Computed values

Compound  Space group  Case  Method  Remark  net μ_spin per cell [μ_B]  Largest atomic spin magnetic moment [μ_B]
CdHg2S3  P3m1  neutral Hg vacancy (site 1 of 2), 24-atom cell  DFT (PBEsol)  doubtful: the moment doesn't fit the electron count, so bands are partly filled on this k-mesh  0.747  0.064
orthorhombic AlSb  Cmc21  neutral interstitial antimony, +0.5% biaxial strain in the (11-20) plane, 32-atom supercell  DFT (PBEsol)  doubtful  0.005  0.001
monoclinic NaBS2  P21/c  neutral sodium vacancy, 32-site supercell  DFT-LDA  doubtful: the moment doesn't fit the electron count, so bands are partly filled on this k-mesh  0.672  0.193
orthorhombic YSc2N3  Immm  substitutional carbon impurity at the nitrogen site (site 2 of 2), x_C = 6.67%  vdW-DF2  doubtful: the moment doesn't fit the electron count, so bands are partly filled on this k-mesh  0.778  0.338
monoclinic BiSb3Se3Te3  Cm  substitutional phosphorus impurity at the tellurium site (site 3 of 3), 1 of 9 replaced  r²SCAN+D3(BJ)  doubtful: the moment doesn't fit the electron count, so bands are partly filled on this k-mesh  0.752  0.056
Al7P4As3  R3m  neutral P vacancy (site 2 of 4), 42-atom cell  PBEsol+D3(BJ)  doubtful  0.333  0.026
tetragonal ZnCr2O4  I41/amd  neutral zinc vacancy, 28-site supercell  PBEsol+U  -  0.000  2.771
rhombohedral CdHgSTe  R3m  substitutional silver impurity at the cadmium site, 1 of 7 replaced  r2SCAN meta-GGA  doubtful  0.007  0.001
wurtzite AlN  P63mc  neutral Al interstitial, 48-atom cell  DFT (PBEsol)  doubtful: the moment doesn't fit the electron count, so bands are partly filled on this k-mesh  0.852  0.033
rhombohedral Mg3CdS4  R3m  neutral cadmium vacancy, -1.5% biaxial strain in the (111) plane, 32-atom supercell  DFT-LDA  -  2  0.255
monoclinic BiSbS3  Cm  substitutional lead impurity at the bismuth site (3-fold site), 1 of 6 replaced  PBE+D3(BJ)  doubtful: the moment doesn't fit the electron count, so bands are partly filled on this k-mesh  0.743  0.079
tetragonal Na4Li2MnCl8  I4/mmm  substitutional selenium impurity at the chlorine site (next to 2 Li and 4 Na), 1 of 16 replaced  DFT (PBE)  doubtful: the moment doesn't fit the electron count, so bands are partly filled on this k-mesh  10.31  4.226
rhombohedral ScBiAl2O6  R3  neutral bismuth vacancy, 40-site supercell  r2SCAN meta-GGA  doubtful  0.004  0.000
trigonal In3GaSe4  P3m1  neutral gallium vacancy, 32-site supercell  PBE+D3(BJ)  doubtful: the moment doesn't fit the electron count, so bands are partly filled on this k-mesh  0.778  0.066
hexagonal Na2ThF6  P-62m  neutral sodium vacancy, 27-site supercell  DFT (PBEsol)  -  1  0.084
HfZrSi2O8  I-4m2  Bi substituting for Si (site 1 of 2), 1 in 6  DFT (PBE)  -  1  0.275
orthorhombic ZnSiN2  Pna21  Bi substituting for Si, 1 in 8  PBE+D3(BJ)  -  1  0.265
tetragonal Li4SrSe2I2  P4/mmm  neutral iodine vacancy (8-fold site), 36-site supercell  DFT (PBEsol)  -  1  0.008
CsRbClI  P4mm  neutral Cl vacancy, 32-atom cell  DFT (PBE)  doubtful: the moment doesn't fit the electron count, so bands are partly filled on this k-mesh  0.748  0.008
rhombohedral Mg2TiGeO6  R3  neutral magnesium on the germanium site, 40-site supercell  DFT-LDA  -  2  0.263
rhombohedral Al5BN6  R3  substitutional lead impurity at the aluminum site (site 3 of 3), 1 of 20 replaced  DFT (PBE)  -  0.943  0.157
rhombohedral TiSi6C7  R3m  substitutional aluminum impurity at the silicon site (site 6 of 6), x_Al = 5.56%  DFT (PBEsol)  doubtful  0.339  0.030
orthorhombic LaTaN2O  Fmmm  substitutional carbon impurity at the nitrogen site (6-fold site), 1 of 12 replaced  DFT (PBEsol)  doubtful  0.242  0.065
trigonal InGaSe2  P-3m1  substitutional cadmium impurity at the gallium site, doped at 1 in 8, biaxially strained by -1.2% in the (0001) plane  PBE+D3(BJ)  doubtful: the moment doesn't fit the electron count, so bands are partly filled on this k-mesh  0.555  0.029